Calculated properties

compound; case; theory; remark; estimated kinetic energy of outward center-of-mass motion of escaped ClH(ClH)2 for a recoil of 0.3467 eV [eV]; estimated kinetic energy of outward center-of-mass motion of escaped ClH(ClH)2 for a recoil of 0.4042 eV [eV]
SiO2(0001) (α-quartz) slab with a bare, siloxane-closed surface and 7.0 HCl per nm² added; recoil ejection of HCl from the surface, 0 K, 1.44 nm² cell, kick of HCl as one unit along the outward surface normal, not covalently bound, Cl outermost; r2SCAN molecular dynamics; "not checked against measurements; it's so stretched that it may come apart"; 0.07; 0.09